Calculated properties

According to DFT (r2SCAN), C on N's site next to O on N's site in wurtzite AlN [P63mc] has an ε(+2/+1) − E_v of -0.25 eV, an ε(+1/0) − E_v of 0.68 eV and an ε(0/−2) − E_v of 5.03 eV.

According to DD-RSH-CAM, a H_i center in CaTa2O(P4O13)(P2O7) [No. 12] (remark: further charges may be stable) has an ε(+1/0) − E_v of 5.76 eV, an E_c − ε(+1/0) of 1.66 eV, an ε(0/−1) − E_v of 7.21 eV and an E_c − ε(0/−1) of 0.22 eV.